Crystal; Theory; Valence offset (film less substrate) [eV]
PbS (100)/MgO (100) heterojunction; r2SCAN+rVV10 with HSE06 band edges; 1.74